{"formula": "copper (Cu)", "sg": "Fm3̄m", "case": "(100) cleavage through a layer of substitutional La on Cu sites, lanthanum sheet concentration 3.92/nm², equivalent to 1 in every 4 primitive planar cells, neutral supercell, split at an interlayer distance of 1.79 Å", "xc": "PBEsol on rescaled r2SCAN geometries", "remark": "not checked against measurements", "relaxed cleavage energy (sum over both faces) [J m⁻²]": 1.618}
{"formula": "iridium (Ir)", "sg": "Fm3̄m", "case": "(111) cleavage through a layer of substitutional S on Ir sites, sulfur sheet concentration 3.91/nm², equivalent to 1 in every 4 primitive planar cells, neutral supercell, split at an interlayer distance of 2.22 Å", "xc": "PBEsol on rescaled r2SCAN geometries", "remark": "not checked against measurements", "relaxed cleavage energy (sum over both faces) [J m⁻²]": 3.93}